| compound | space group | case | theory | remark | result |
|---|---|---|---|---|---|
| orthorhombic Ir3B2 | Fdd2 | neutral vacant Ir site (site 2 of 2), 30-atom cell, B-rich | PET-OMAD-S (machine-learned potential) | - | formation energy 1.9 eV |
| orthorhombic LaIr2SnGe | Cmme | - | mBEEF | - | DOS near EF (about ±0.4 eV) 0.544 states/eV per atom |
| tetragonal Ti8CO4 | P-4m2 | - | HISS | - | DOS near EF (about ±0.4 eV) 0.432 states/eV per atom |
| monoclinic MgCd5Te6 | P2 | neutral Mg self-interstitial, 24-atom cell | HSE06 | - | calculated widest DOS gap near the Fermi level EF 1.521 eV; calculated HOMO-LUMO gap 0.000 eV |
| tetragonal CsRbCuAuCl6 | I-4m2 | - | HSE06 | - | V/N 30 A^3/atom |
| orthorhombic Ag7Zn2Ga2 | Imm2 | - | HSE06 | - | DOS near EF (about ±0.4 eV) 0.216 states/eV per atom |
| HgIn2PbCl4 | C2/m | - | HSE06 | - | a-axis length 14.09 angstrom; lattice parameter b 4.363 angstrom; cell length c 9.212 angstrom; mass density 5.002 g/cc; average distance from each atom to its closest neighbor 2.997 angstrom; cell angle beta (conventional cell) 114.0 ° |
| CsYbI3 | Pnma | - | PBEsol | - | V/N 43 A^3/atom |
| monoclinic HfTa2MoC4 (010) surface | C2/m | 6.3 Å film | PET-OMAD-S (machine-learned potential) | - | surface energy 3.2 J m-2 |
| orthorhombic ordered HfVSi0.5Ge0.5 | Cmcm | - | MACE-MPA-0 (machine-learned potential) | - | aggregate shear-wave velocity VS 2.629 km/s; Debye characteristic temperature from elastic data 345.1 K |
| orthorhombic Fe4Co3PtNi2 | Amm2 | neutral vacant Fe site (site 1 of 4), 50-atom cell, from the pure elements | r2SCAN | doubtful: it includes the strain energy of another functional's geometry | formation energy 1.6 eV |
| trigonal V6Ge2P | P31m | neutral vacant Ge site, 27-atom cell | r2SCAN | - | DOS near EF (about ±0.4 eV) 0.711 states/eV per atom |
| orthorhombic BaAg2HfSe4 | I222 | - | HSE06 | - | a-axis length 6.894 angstrom; lattice parameter b 7.758 angstrom; cell length c 8.583 angstrom; mass density 6.131 g/cc; average distance from each atom to its closest neighbor 2.645 angstrom; smallest interatomic separation 2.515 angstrom |
| Ta4NiP | P4/mcc | (101) surface, 5.7 Å film | r2SCAN | - | surface energy 2.7 J m-2 |
| rhombohedral ordered Ba3Mo0.5W1.5O9 | R3 | - | GAM | - | effective mass of electrons 5.37 m_0 |
| Ti2AgCu3 | P3m1 | (11-20) surface, 8.1 Å film | vdW-DF2 | - | work function Φ 4.3 eV |
| ScTe | P63/mmc | Cd substituting for Sc, 1 in 16 | PBEsol | - | substitutional energy 2.3 eV |
| Hf2TiSiGe | Pmc21 | - | HSE06 | - | ΔHf -0.8 eV/atom |
| cubic CaMgAl4 | F-43m | neutral antisite Al on the Mg sublattice, 48-atom cell, from the pure elements | optB88-vdW | doubtful: it includes the strain energy of another functional's geometry | formation energy 0.6 eV |
| monoclinic Na2Li2IrO4 | C2/m | - | HSE06 | - | maximum local spin moment 0.652 Bohr magnetons |
| tetragonal UOSe | P4/nmm | neutral interstitial Li atom, 24-atom cell, from the pure elements | rMS-RPBEl | doubtful: it includes the strain energy of another functional's geometry | formation energy -0.1 eV |
| monoclinic ScWN3 (010) surface | P21/m | 3.5 Å film | PBEsol | - | ionization potential 4.4 eV |
| trigonal Mg2Ag3In (10-10) surface | P-3m1 | 12.2 Å film | vdW-DF-cx | - | DOS near EF (about ±0.2 eV) 0.295 states/eV per atom |
| orthorhombic TaNbMoP3 | Amm2 | - | r2SCAN | - | a-axis length 3.269 angstrom; lattice parameter b 3.289 angstrom; cell length c 17.18 angstrom |
| AlB2-type YB2 | P6/mmm | vanadium dopant on an Y site, 1 in 8 | SG4 | doubtful: it includes the strain energy of another functional's geometry | substitutional energy 0.3 eV |
| hexagonal ordered In0.25Al0.75Te | P63mc | Bi dopant on a Te site (site 1 of 4), 1 in 24 | rVV10 | doubtful: the moment doesn't fit the electron count, so bands are partly filled on this k-mesh | total spin moment per cell 0.556 Bohr magnetons; maximum local spin moment 0.063 Bohr magnetons |
| Zr4TaNbSi4 | P4/m | - | r2SCAN | - | ΔHf -0.9 eV/atom |
| tetragonal BeZnTe2 | I-42d | - | r2SCAN+D4 | - | calculated widest DOS gap near the Fermi level EF 2.345 eV; calculated HOMO-LUMO gap 2.345 eV |
| tetragonal Fe4CoAl5 | P4/mmm | neutral vacant Al site (site 2 of 3), 40-atom cell, from the pure elements | r2SCAN | - | formation energy 2.2 eV |
| trigonal Rb2NaRhBr6 (10-10) surface | P-3m1 | 12.7 Å film | PBEsol | - | ionization potential 5.2 eV |
| tetragonal LaSc5Al4 (101) surface | P4/mmm | 13.2 Å film | r2SCAN+SOC | - | DOS near EF (about ±0.2 eV) 0.817 states/eV per atom |
| Hf2PdNi3Al2 | P3m1 | - | PET-OMat-S (machine-learned potential) | - | V/N 15 A^3/atom |